[DFT-r2SCAN] ordered MoTe1.75Se0.25 (Cm), -3.6% biaxial strain in the (100) plane, other dimensions held (remark: doubtful): m_h* (harmonic average over directions) = 0.809 m0